First-principles data

Crystal  Symmetry  Method  Result
HfMg2S3O  Cm, monoclinic  DFT (r2SCAN)  harmonic mean of the directional hole effective masses 0.664 m₀
antiperovskite InSc3N  -  optB88-vdW  D(E) averaged from about 0.2 eV below to about 0.2 eV above EF 0.486 states/eV per atom